| crystal | system | functional | remark | molecular adsorption energy (negative if bound) [eV] |
|---|---|---|---|---|
| bare (100) face of TiN | Mo(CO)6 adsorbed on a full inhibitor layer of 3-hexyne (bound by hexyne → C6H9* + ½ H2; 2.8 per nm²), less one molecule per cell,, cell footprint 1.78 nm² | r²SCAN+rVV10 | not checked against measurements | -0.98 |
| amorphous HfO2 with 6.7 OH per nm² | trimethylindium adsorbed on a full inhibitor layer of (dimethylamino)trimethylsilane (bound by SiMe3(NMe2) + H* → SiC3H9* + C2H7N; 2.5 per nm²), 1.19 nm² cell | rev-vdW-DF2//r²SCAN+rVV10 | not checked against measurements; one patch of a glass that a learned potential made | -0.34 |
| 1 ML H(fcc)/Ru(0001) | tetrakis(dimethylamido)hafnium adsorbed, cell footprint 1.01 nm² | rev-vdW-DF2//r²SCAN+rVV10 | not checked against measurements | -0.92 |
| (101)-oriented α-cristobalite SiO2 with single ≡Si–OH groups at a surface concentration of 4.9 nm⁻² | methoxo(methyl)bis(methylcyclopentadienyl)hafnium adsorbed, cell footprint 1.63 nm² | HSE06-D3(BJ)//r²SCAN+rVV10 | not checked against measurements | -1.23 |
| clean Cu(111) | bis(2,4-dimethylpentadienyl)ruthenium adsorbed on a full inhibitor layer of aniline (bound by aniline → C6H6N* + ½ H2; 5.4 per nm²), cell footprint 1.48 nm² | rev-vdW-DF2//r²SCAN+rVV10 | not checked against measurements | -0.46 |
| clean W(110) | MoCl5 adsorbed on a full inhibitor layer of octylphosphonic acid (bound by OctPO3H2 → PC8H18O3* + ½ H2; 5.4 per nm²), less one molecule per cell,, cell footprint 1.48 nm² | rev-vdW-DF2//r²SCAN+rVV10 | not checked against measurements; includes a rearrangement of the surface; the adsorbed precursor is ionized, so this holds only at about one per cell; the reference layer relaxed to a lower form | -1.35 |
| amorphous WO3 with 4.1 OH per nm² (a model of tungsten's native oxide) on which MoCl5 has reacted with a surface O-H* to give O-MoCl4* and HCl | H2 adsorbed, cell footprint 1.46 nm² | rev-vdW-DF2//r²SCAN+rVV10 | not checked against measurements; one patch of a glass that a learned potential made; the precursor's own reaction is doubtful | -0.03 |